Calculated properties

a-SiO2 with an OH site density of 4.1 sites/nm², reaction Ru(C6H6)(chd) → Ru(C6H6)* + chd (Ru(C6H6)(chd) = (benzene)(1,3-cyclohexadiene)ruthenium) at a full inhibitor layer of bis(dimethylamino)dimethylsilane (bound by SiMe2(NMe2)2 + H* → SiC4H12N* + C2H7N; 2.1 per nm²), 1.45 nm² cell, gas at 10 Pa
functional: transition-state theory on ωB97M-V//r2SCAN+rVV10
remark: not checked against measurements; from a constrained structure, not a true saddle; includes a rearrangement of the surface; one patch of a glass that a learned potential made; the constraint may raise the top; the products lie above the transition state; the slab has a lower form; with estimated vibrations
log10(k/s⁻¹) from the adsorbed state at 250 °C: -19.9

a-HfO2 with an OH site density of 6.7 sites/nm², reaction HfCl4 → HfCl3* + Cl* at a full inhibitor layer of butylamine (bound by BuNH2 + OH* → C4H10N* + H2O; 4.2 per nm²), less one molecule per cell,, 1.19 nm² cell, gas at 10 Pa
functional: transition-state theory on optB88-vdW//r2SCAN+rVV10
remark: not checked against measurements; an unconfirmed saddle; one patch of a glass that a learned potential made; with estimated vibrations
log10(k/s⁻¹) from the adsorbed state at 250 °C: 8.5

amorphous Si3N4 with 4.3 NH2 and 4.3 NH per nm², reaction N-H* + Ru(tmm)(CO)3 → N-Ru(CO)3(tmm·H)* (Ru(tmm)(CO)3 = tricarbonyl(trimethylenemethane)ruthenium) at a full inhibitor layer of 2,2,6,6-tetramethyl-3,5-heptanedione (enol) (bound by Hthd + NH2* → C11H19O2* + NH3; 1.7 per nm²), 1.16 nm² cell, gas at 10 Pa
functional: transition-state theory on HSE06-D3(BJ)//r2SCAN+rVV10
remark: not checked against measurements; from a constrained structure, not a true saddle; its edge-sharing tetrahedra may be unusually reactive; one patch of a glass that a learned potential made; the slab has a lower form; with estimated vibrations
log10(k/s⁻¹) from the adsorbed state at 250 °C: -31.1

a-Al2O3 with an OH site density of 7.2 sites/nm², reaction nPrCOOH → C4H7O2* + H* (by O-H scission; nPrCOOH = butanoic acid), 1.11 nm² cell, gas at 10 Pa
functional: transition-state theory on optB88-vdW//r2SCAN+rVV10
remark: r2SCAN+rVV10 missed its lab check on sticking probabilities; one patch of a glass that a learned potential made; the slab has a lower form; with estimated vibrations
log10(k/s⁻¹) from the adsorbed state at 250 °C: 10.2